DFT results

formula  symmetry  functional  remark  mean distance d_avg of the 6 nearest atoms from the Rb site [Å]
cubic F6 Rb1 Tc1  Fm-3m  DFT (r2SCAN)  doubtful  2.803
monoclinic Au1 Cl2 H1 Rb4  P2/m  hybrid DFT (HSE06)  -  3.345